First-principles data

- SmAgTe₂ (P2₁/c): HSE06 (remark: 4f levels left out) theoretical E_gap 1.34 eV